First-principles data

K3Cl2Br (I4/mmm), uniaxial strain ∥ [110]: +3% by PBE+D3(BJ) => energy relative to the unstrained cell 3.382 meV/atom, uniaxial stress, positive in tension 1.036 GPa
magnesium silicon nitride (MgSiN2) (R3m), +3% biaxial (0001) strain at constant perpendicular cell length by LDA => energy relative to the unstrained cell 24.08 meV/atom, mean in-plane stress, positive in tension 11.52 GPa
TiNb2TaC4 (P2/m), +1.6% (010) biaxial strain by PET-MAD-S 1.6 (machine-learned potential) => energy relative to the unstrained cell 8.504 meV/atom, mean in-plane stress, positive in tension 7.578 GPa
alpha-zirconium monosilicide (Pnma), -2.4% biaxial (001) strain at constant perpendicular cell length by PET-MAD-S 1.6 (machine-learned potential) => energy relative to the unstrained cell 21.08 meV/atom, mean in-plane stress, positive in tension -8.432 GPa
boron thiophosphate (BPS4) (I222), +1.2% (001) biaxial strain by r2SCAN+D3(BJ) => energy relative to the unstrained cell 1.588 meV/atom, mean in-plane stress, positive in tension 1.036 GPa
W4S3Se5 (Cm), uniaxial strain ∥ [010]: +3% by GFN1-xTB (tight binding) => energy relative to the unstrained cell 8.568 meV/atom, uniaxial stress, positive in tension 4.864 GPa
InAl2Sb3 (P3m1), +1.5% uniaxial strain along [1-100] by PET-OMAD-S (machine-learned potential) => energy relative to the unstrained cell 1.482 meV/atom, uniaxial stress, positive in tension 0.994 GPa
Y3Sc2AlN6 (P3m1), uniaxial strain ∥ [11-20]: -2.4% by PBE => energy relative to the unstrained cell 6.359 meV/atom, uniaxial stress, positive in tension -6.802 GPa
HfZrSe4, atomically thin sheet, in-plane ε_xx = ε_yy = +1% by PET-MAD-S 1.6 (machine-learned potential) => energy relative to the unstrained cell 2.040 meV/atom, mean in-plane stress, positive in tension 0.773 N/m
Cd2InVO6 (C2/m), uniaxial strain ∥ [001]: -1% by PBEsol => energy relative to the unstrained cell 0.870 meV/atom, uniaxial stress, positive in tension -2.284 GPa
LiPt4Au2Cd (Pmmm), +2.4% (001) biaxial strain by LDA (remark: doubtful) => energy relative to the unstrained cell 10.56 meV/atom
half-Heusler hafnium nickel stannide, uniaxial strain ∥ [111]: -1.5% by optB88-vdW => energy relative to the unstrained cell 2.197 meV/atom, uniaxial stress, positive in tension -2.577 GPa
Sc2LuAlO6 (P-6m2), +3% uniaxial strain along [0001] by PET-OMat-S (machine-learned potential) => energy relative to the unstrained cell 6.647 meV/atom, uniaxial stress, positive in tension 5.822 GPa
TiPtSi (F-43m), -0.8% (001) biaxial strain by revPBE => energy relative to the unstrained cell 1.401 meV/atom, mean in-plane stress, positive in tension -1.578 GPa
Fe2CoNi (I-4m2), +2.4% strain along the [110] axis, no transverse cell relaxation by PET-OMat-S (machine-learned potential) => energy relative to the unstrained cell 5.702 meV/atom, uniaxial stress, positive in tension 6.522 GPa
β-WB (Cmcm), +1.5% uniaxial strain along [001] by MACE-MPA-0 (machine-learned potential) => energy relative to the unstrained cell 3.256 meV/atom, uniaxial stress, positive in tension 6.564 GPa
GaTa (Cmmm), uniaxial strain ∥ [010]: -3% by MACE-MPA-0 (machine-learned potential) => energy relative to the unstrained cell 1.163 meV/atom, uniaxial stress, positive in tension -0.529 GPa
SnPI (Cm), under +3.38% shear between [010] and [001] by PET-MAD-S 1.6+D3(BJ) (machine-learned potential) => energy relative to the unstrained cell 2.044 meV/atom, shear stress 0.651 GPa
scheelite lanthanum orthoniobate, +1.5% (001) biaxial strain by PET-MAD-S 1.6+D3(BJ) (machine-learned potential) => energy relative to the unstrained cell 4.496 meV/atom, mean in-plane stress, positive in tension 3.401 GPa
In2GaAs3 (Imm2), +2.25% shear strain between [001] and [100] by AM05 => energy relative to the unstrained cell 1.649 meV/atom, shear stress 0.896 GPa
BaSb2 (P21/m), +3% strain along the [010] axis, no transverse cell relaxation by PET-MAD-S 1.6 (machine-learned potential) => energy relative to the unstrained cell 5.284 meV/atom, uniaxial stress, positive in tension 1.534 GPa
cubic tantalum(IV) carbide, -2.4% biaxial (001) strain at constant perpendicular cell length by PET-OMAD-S (machine-learned potential) => energy relative to the unstrained cell 33.70 meV/atom, mean in-plane stress, positive in tension -21.86 GPa
HfZrMo4 (F-43m), uniaxial strain ∥ [001]: -2% by CHGNet 0.3.0 (machine-learned potential) => energy relative to the unstrained cell 0.879 meV/atom, uniaxial stress, positive in tension -0.752 GPa
Sn2S3Se (Cm), +0.75% (100) biaxial strain by r2SCAN+D3(BJ) => energy relative to the unstrained cell 1.256 meV/atom, mean in-plane stress, positive in tension 1.111 GPa
GaAlO3 (Cm), +2% strain along the [001] axis, no transverse cell relaxation by PBEsol => energy relative to the unstrained cell 4.034 meV/atom, uniaxial stress, positive in tension 6.817 GPa
zinc-blende ZnTe, -3% (110) biaxial strain by SevenNet-l3i5 (machine-learned potential) => energy relative to the unstrained cell 14.39 meV/atom, mean in-plane stress, positive in tension -2.631 GPa
BaSrGa8 (C2/m), +2% strain along the [100] axis, no transverse cell relaxation by PET-MAD-S 1.6 (machine-learned potential) => energy relative to the unstrained cell 2.476 meV/atom, uniaxial stress, positive in tension 1.776 GPa
Ge7Sn (P3m1), +3% biaxial (0001) strain at constant perpendicular cell length by PBE => energy relative to the unstrained cell 18.06 meV/atom, mean in-plane stress, positive in tension 3.644 GPa
MgInAlO4 (R3m), +1.6% biaxial strain in the (0001) plane, other dimensions held by PBEsol => energy relative to the unstrained cell 6.326 meV/atom, mean in-plane stress, positive in tension 5.745 GPa
CdMgTe2 (P3m1), -0.8% biaxial strain in the (0001) plane by PET-MAD-S 1.6 (machine-learned potential) => energy relative to the unstrained cell 0.891 meV/atom, mean in-plane stress, positive in tension -0.520 GPa
GdCoNi4 (Cmmm), +1.5% uniaxial strain along [100], other dimensions held by PET-OMat-S (machine-learned potential) => energy relative to the unstrained cell 1.933 meV/atom, uniaxial stress, positive in tension 2.968 GPa
GaAlN2 (Pm), +2.4% (010) biaxial strain by PBEsol => energy relative to the unstrained cell 15.18 meV/atom, mean in-plane stress, positive in tension 9.259 GPa